Calculated properties

PET-OMAD-S (machine-learned potential) gives a (11-20)-oriented Ag2AuIn surface (P3m1, trigonal) (6.0-Å-thick slab) a surface energy of 0.75 J/m2. HISS predicts that a (101)-oriented ordered Zr2Ge0.5Si0.5 surface (P4/mcc, tetragonal) (6.2-Å-thick slab) (remark: doubtful: it includes the strain energy of another functional's geometry) has a surface energy of 2.18 J/m2. DFT (r2SCAN) gives a (100)-oriented IrRhNi2 surface (I-4m2, tetragonal) (5.4-Å-thick slab) a surface energy of 2.77 J/m2. DFT (r2SCAN) gives the (10-10) surface of CaY2Cu6 (P6/mmm) (18.8 Å film) a surface energy of 1.39 J/m2. SevenNet-0 (machine-learned potential) predicts that a (10-11)-oriented BaMg2P2O8 surface (P-3, trigonal) (12.0-Å-thick slab) has a surface energy of 0.45 J/m2. PET-MAD-S 1.6 (machine-learned potential) gives the (110) surface of SrPbSe2 (P4/mmm) (12.3 Å film) a surface energy of 0.31 J/m2. hybrid DFT (HSE06) gives a (10-10)-oriented Hf2ZnC surface (P63/mmc, hexagonal) (11.2-Å-thick slab) (remark: doubtful: it includes the strain energy of another functional's geometry) a surface energy of 2.22 J/m2. DFT (PBEsol) predicts that the (11-20) surface of Ge2Si7C (R3m) (7.5 Å film) has a surface energy of 1.08 J/m2. SevenNet-l3i5 (machine-learned potential) predicts that a (101)-oriented AgAlSe2 surface (P42/m, tetragonal) (12.9-Å-thick slab) has a surface energy of 0.28 J/m2. PBEsol+U gives a (110)-oriented MgMnBi2S4Br2 surface (C2/m, monoclinic) (11.1-Å-thick slab) (remark: not the ground state; doubtful: it includes the strain energy of another functional's geometry) a surface energy of 0.42 J/m2. DFT (r2SCAN) gives a (010)-oriented YPdGe2 surface (P21/m, monoclinic) (8.5-Å-thick slab) a surface energy of 0.92 J/m2. SevenNet-0 (machine-learned potential) predicts that a (111)-oriented L12 CrPt3 surface (8.9-Å-thick slab) has a surface energy of 1.26 J/m2.